Computed values

When MgNi4Au [F-43m] is calculated with r²SCAN, the interband ε2 (0.5 eV) is 118, the interband ε2 (0.75 eV) is 63, the interband ε2 (1 eV) is 41, the interband ε2 (1.25 eV) is 28, the interband ε2 (1.5 eV) is 20 and the interband ε2 (2 eV) is 18.

We ran r²SCAN on La2Ni2Ge3 [Cmcm] and found that its plasma frequency is 1.91 eV, its rms Fermi velocity is 2.57 ×10⁵ m/s, its resistivity times mean free path is 38.4 ×10⁻¹⁶ Ω m², its lowest plasma frequency is 1.59 eV, its highest plasma frequency is 2.12 eV and its resistivity times mean free path along best axis is 31.6 ×10⁻¹⁶ Ω m².

When CrNpCl6 [C2/m] is calculated with r2SCAN+U+rVV10, the hole mass within layers is 0.46 m_e, the hole density of states mass is 1.8 m_e, the effective density of valence states at 300 K is 6.2e+19 per cm³, the distance to the next valence band of its spin is 0.21 eV and the distance to the valence top of the other spin is 2.21 eV.

We ran r²SCAN on YSn [Cmcm] and found that its theoretical band gap is 0.00 eV.

We ran r2SCAN+rVV10 shifted to the HSE06 gap on Ca2GeBr6 [P-31m] and found that its refractive index at long wavelengths is 1.99, its electronic permittivity is 3.96, its refractive index at 589 nm is 2.06, its birefringence at long wavelengths is 0.060, its birefringence at 589 nm is 0.069 and its Abbe number is 19.

We ran r²SCAN on Ni6Cu2Al [P4_2/mnm] and found that its states at the Fermi level is 0.84 per eV per atom.

When MnPd3Cu [C2/c] is calculated with r²SCAN, the field gradient Vzz (Mn) is -1.67 ×10²¹ V/m², the field gradient's asymmetry (Mn) is 0.32, the quadrupole coupling size (Mn) is 13.3 MHz, the highest NQR line (Mn) is 3.92 MHz, the field gradient Vzz (Cu) is -1.87 ×10²¹ V/m² and the field gradient's asymmetry (Cu) is 0.13.

When Cu2TeCl6 [R-3] is calculated with r2SCAN+rVV10, the band centre from the valence band top (filled shells, Cl 3p) is -3.72 eV.

When Ta4GaSiC2 [P-6m2] is calculated with r²SCAN, the formation energy is -0.57 eV per atom.

When CuCrF5 [C2/c] is calculated with r2SCAN+U, the magnetic moment is 0.00 μB per atom.

When Sc2Mn3Ru [P6_3/mmc] is calculated with r²SCAN, the mean Bader charge (Sc) is 1.48 e, the mean Bader charge (Mn) is -0.37 e and the mean Bader charge (Ru) is -1.84 e.

When LiTaMo2O6 [R3] is calculated with HSE06, the theoretical band gap is 2.61 eV.

We ran GW (G0W0 from r2SCAN) on CaP2N4 [Cc] and found that its theoretical band gap is 5.88 eV.

We ran r²SCAN on V6Ru5Pt [Cmmm] and found that its magnetisation is 0.49 T and its spin polarisation at Fermi level is 65 %.

We ran r²SCAN on LaY2Cu3 [P4/mmm] and found that its states at the Fermi level is 0.67 per eV per atom.

We ran r²SCAN on CaLa2TiO6 [P21/c] and found that its elastic constant (C11) is 252 GPa, its elastic constant (C12) is 126 GPa, its elastic constant (C13) is 102 GPa, its elastic constant (C22) is 227 GPa, its elastic constant (C23) is 93.9 GPa and its elastic constant (C33) is 236 GPa.